DFT results

formula, symmetry, case, functional, remark, result
amorphous Al₂O₃ surface with an OH density of 7.2 nm⁻², -, "reaction OctPO3H2 → C8H18O3P* + H* (by O-H scission; OctPO3H2 = octylphosphonic acid), in-plane cell area 2.22 nm²", rev-vdW-DF2//r2SCAN+rVV10, r2SCAN+rVV10 missed its lab check on barriers; includes a surface proton's move; one patch of a glass that a learned potential made; other bonds change too; the slab has a lower form, reaction barrier from the adsorbed state 0.69 eV
M-phase (P21/c) Hf₀.₅Zr₀.₅O₂ (011) film with 7 layers of metal ions and vacuum on both sides, -, "Hf planes alternating with Zr planes, no capping or adsorbates", r2SCAN+rVV10, not checked against measurements, "cation interlayer distance d_1,2, counted from the higher-vacuum-level face 2.027 Å; cation interlayer distance d_2,3, counted from the higher-vacuum-level face 1.565 Å; cation interlayer distance d_3,4, counted from the higher-vacuum-level face 2.156 Å; cation interlayer distance d_4,5, counted from the higher-vacuum-level face 1.500 Å; cation interlayer distance d_5,6, counted from the higher-vacuum-level face 2.260 Å; cation interlayer distance d_6,7, counted from the higher-vacuum-level face 1.284 Å"
B2 Ge1 Mg2 Rh5, P4/mbm, r2SCAN-optimized geometry, HSE06 + Boltzmann transport with a constant relaxation time, the same calculation in r2SCAN missed its lab check on Hall coefficients for a constant mean free path, low-field Hall coefficient R0 for H ∥ a at T = 295 K 10.8 ×10⁻¹⁰ m³/C; weak-field ordinary Hall constant at 295 K for a c-axis field (positive if hole-like) 11.6 ×10⁻¹⁰ m³/C; orientationally averaged weak-field ordinary Hall coefficient at 295 K 11.0 ×10⁻¹⁰ m³/C
the aqueous equilibrium [Cu(H2O)6]²⁺ + H2PO4⁻ ⇌ [Cu(H2PO4)(H2O)5]⁺ + H2O, -, "ligand, in any protonation state: phosphate", ωB97M-V/C-PCM//B3LYP-D4 with no outer waters, the same calculation in ωB97M-V/SMD missed its lab check, log₁₀ K_bind (25 °C) 10.5
"AlN (wurtzite), Sc content 50% of cation sites", -, "(0001) film, biaxial strain ε = -3%, one Al₂₄Sc₂₄N₄₈ quasirandom cell, lowest-lying unconstrained +P to −P path found, 48 f.u.", HSE06 on r2SCAN+rVV10 geometries, not checked against measurements, switching barrier Eb 59.9 meV per formula unit
MgO (rock salt), -, I4/mmm phase under (001) epitaxial strain to match VN, GGA-PBEsol, not checked against measurements, "softest optical mode frequency at Γ (16 atoms per cell, LO-TO splitting not included) 267 cm-1; highest optical phonon frequency at q = 0 (16-atom cell, no non-analytical correction) 609 cm-1"
"TiO₂ (rutile, 16 f.u.) with Be-for-Ti substitution (×1) and interstitial Be (×1)", -, "most stable of the configurations tested, unstressed C2/m structure", r2SCAN+rVV10, not checked against measurements; the rutile cell is partly reconstructed; the rutile cell can't hold a distortion that may lower it, O weight at the valence band maximum (VBM) 0.97; Ti-projected weight of the conduction band edge 0.95; O-projected weight of the conduction band edge 0.05
"a 4-atom Ag cluster on bare cubic TaN(100), distorted", -, lowest heaped or upright form, GGA-PBEsol, "a soft, vacancy-free slab, unlike the real crystal", "min. d(Ag–Ag), intracluster 2.62 Å; shortest distance to a surface N atom 2.25 Å; sum of the Bader charges of the cluster atoms -0.51 e; total Hirshfeld spin moment of the cluster 0.0 μB; E_adh (vs. isolated cluster at its as-adsorbed geometry, positive if bound) 4.51 eV"
an intermediate of the gas-phase ligand exchange Co(tmeda)Cl2 + AlH3 → CoH(tmeda)Cl + AlH2Cl, -, "quartet, with both the old and the new bonds; tmeda: tetramethylethylenediamine", PW6B95-D3(BJ)//ωB97X-D3(BJ), not checked against measurements, 298 K enthalpy referenced to the isolated reactants -126.4 kJ/mol
beta-silicon nitride, -, "interstitial Si, spin-polarized, total moment 1 μB at charge state -1 and 0 μB at charge state -2", HISS, -, configuration coordinate displacement ΔQ for the -1/-2 transition 4.16 amu^½ Å; largest atomic displacement between the -1 and -2 charge states 0.40 Å
short-circuited WN(0001)/Hf₀.₅Zr₀.₅O₂(001)/WN(0001) capacitor with a polar Pca2_1 film and W-terminated electrodes, -, "8-cation-plane slab with ordered cations, WN in the NiAs structure epitaxially strained to the slab, atomically abrupt contacts, no domain walls, zero of polarization at cubic fluorite", PBEsol on r2SCAN+rVV10 geometries, not checked against measurements; the electrode is strained by up to 7.2%, internal electric field along the film normal (positive along the polarization) -0.3 MV/cm
the aqueous cleavage of the Ti-O bond of TiF3-OTi(OH)3 (a cluster model of TiO2) by HCl, -, "3 further explicit waters, etchant at 1 mol/L, its parts already together, a path on which the metal first binds the new group", r2SCAN-D4/SMD//B3LYP-D4, "this method missed its lab check; includes the metal's uptake of water; the metal may hold too few waters; forms with a further bridge, which can be much lower, were left out", "complexation free energy at 25 °C (reactant complex minus separated reactants) -23.8 kJ/mol; Gibbs free energy change at 25 °C from the separated reactants to transition state 1 (Ti-Cl bond-forming step) -9.4 kJ/mol; relative Gibbs energy of intermediate 1 (bond intact, new group other than H2O on the metal center, 25 °C, separated reactants = 0) -35.0 kJ/mol; ΔG‡(TS2, H transfer) measured from the separated reactants at 25 °C -12.4 kJ/mol; Gibbs energy of the 2nd intermediate with respect to the infinitely separated reactants at 25 °C (bond retained, new group other than water coordinated to the metal) -16.5 kJ/mol; free energy of the third transition state (Ti-O bond breaking) with respect to the isolated reactants at 25 °C 18.2 kJ/mol"
non-crystalline In–Ga–Zn oxide with [In]:[Ga]:[Zn] = 1:2:1, -, "O atom (neighbours Ga at 1.85 Å (which has 4 O), Ga at 1.87 Å (4 O), Zn at 1.99 Å (3 O); 2.55 Å from the defect) at an O vacancy (charge 0; the missing O was bonded to 1 In, 2 Ga and 1 Zn; nearest metals In at 1.4 Å, Ga at 1.8 Å, Zn at 2.5 Å, Ga at 2.5 Å and Ga at 3.5 Å)", LAK with a full core hole on r2SCAN geometries, such values missed their lab check; a learned potential made the glass, "ΔE_onset (O K-edge XAS, relative to the same atom without the defect) -0.06 eV; change in oxygen K-edge X-ray absorption centroid energy from that of the same atom without the defect 0.04 eV"
amorphous silicon oxycarbide with 9% C and no H (modelled as Si42C10O64), -, "one CH4 molecule, at one cell's lowest site, centred 3.34 Å from the nearest atom of the undisturbed glass, closest contact H to O 2.77 Å, at rest", r2SCAN+rVV10, the glass is a bond-switching model, 13th highest harmonic vibrational wavenumber of the guest in the rigid glass 70 cm-1
bare wurtzite ZnO(10-10), -, "reaction ZnCl2* + en(g) → ZnCl2(en)* (en = ethylenediamine) at a top Zn atom (originally bonded to 3 O), 1.34 nm² cell", rev-vdW-DF2//r2SCAN+rVV10, not checked against measurements; a state may be metastable, ΔE_uptake of the ligand -2.01 eV
gas-phase dissociative electron attachment e⁻ + VO(OiPr)2 → V(OiPr)2 + O⁻, -, -, PBE0-D3(BJ)//ωB97X-D3(BJ), not checked against measurements, thermodynamic threshold (T = 0 K) 4.37 eV